Q: What does vdW-DF-C09 give for ordered YSc₀.₅AlIn₀.₅N₃ (space group C2/m, #12) (remark: doubtful: it includes the strain energy of another functional's geometry)?
A: The energy of mixing from Y2Sc3InN6 and Y2Al3InN6 in the C2/m structure is 49.30 meV/atom.